{"formula": "the gas-phase reaction CF2O → CFO + F", "xc": "PBE0-D3(BJ)", "reaction enthalpy at 298 K [kJ/mol]": 503.3, "reaction entropy at 298 K and 1 bar [J/(mol K)]": 149}